At the HSE06 on r²SCAN geometries level, an O atom (bonded to 2 Ga and 1 Zn at 1.80 to 1.95 Å) in underdense amorphous InGaZnO$_{4}$ of density 5.24 g/cm³ (undefected host, quenched structure no. 3) (remark: such values missed their lab check; a learned potential made the glass) shows a C_Q (e²qQ/h) of ¹⁷O of 5.28 MHz.